rev-vdW-DF2 gives B at one Ti site 4.2 Å deep in the TiN(100) slab (boron relaxes away from the ideal site) (remark: run without spin, though it may be magnetic) a distance between B and the closest Ti atom of 2.40 Å.